Calculated properties

NbGa in Cmcm, -1.5% biaxial strain in the (010) plane, other dimensions held
functional: SevenNet-0 (machine-learned potential)
energy relative to the unstrained cell: 8.447 meV/atom
mean in-plane stress, positive in tension: -5.609 GPa

ScInN₂ in R-3m, +0.75% biaxial strain in the (0001) plane
functional: r²SCAN
energy relative to the unstrained cell: 1.718 meV/atom
mean in-plane stress, positive in tension: 3.338 GPa